Calculations on tin incorporated on the zirconium sublattice in La2Zr2O7 pyrochlore (1 in 8) with DFT-HSE06 yield an a-axis length of 10.77 angstrom, a mean dopant-site bond length (CN = 6) of 2.072 angstrom and a volumetric strain based on volume per atom of -0.259 %. Calculations on silver incorporated on the silicon sublattice in Fe5B2Si [I4/mcm, #140] (1 in 4) with DFT-r2SCAN yield an a-axis length of 5.588 angstrom, a lattice constant c of 10.38 angstrom, a mean dopant-site bond length (CN = 10) of 2.509 angstrom and a volumetric strain based on volume per atom of 2.852 %. Calculations on bromine incorporated on the tellurium sublattice (next to 2 Cu and 2 Zr) in Cu2ZrTe3 [C2/m, #12] (1 in 12) with DFT-r2SCAN yield an a-axis length of 20.49 angstrom, a unit cell dimension b of 4.075 angstrom, a lattice constant c of 7.374 angstrom, a mean dopant-site bond length (CN = 4) of 2.779 angstrom and a volumetric strain based on volume per atom of -0.167 %. With DFT-r2SCAN, we obtain for phosphorus incorporated on the sulfur sublattice (site 1 of 3) in Cd2Hg2S3Se [Pm, #6] (1 in 12) an a-axis length of 5.966 angstrom, a unit cell dimension b of 4.215 angstrom, a lattice constant c of 8.426 angstrom, a mean dopant-site bond length (CN = 4) of 2.481 angstrom and a volumetric strain based on volume per atom of -0.157 %. With DFT-r2SCAN, we obtain for rhenium incorporated on the ruthenium sublattice in B2 RuAl (1 in 16) an a-axis length of 2.987 angstrom, a mean dopant-site bond length (CN = 8) of 2.659 angstrom and a volumetric strain based on volume per atom of 0.425 %. With DFT-HSE06, we obtain for RbHg2ScTe4 [I222, #23] an a-axis length of 7.313 angstrom, a unit cell dimension b of 9.203 angstrom, a lattice constant c of 9.721 angstrom, a density of 5.290 g/cc, a mean nearest-neighbor separation of 2.838 angstrom and an average distance from Sc to its 4 nearest neighbors of 2.811 angstrom. Calculations on MgAgSn [I4/mmm, #139] with DFT-r2SCAN yield an a-axis length of 3.263 angstrom, a lattice constant c of 24.41 angstrom, a density of 6.411 g/cc, a mean nearest-neighbor separation of 2.916 angstrom and a minimum interatomic distance of 2.846 angstrom. With DFT-r2SCAN, we obtain for Sc4AsS4 [I4/m, #87] an a-axis length of 8.354 angstrom and a lattice constant c of 5.220 angstrom.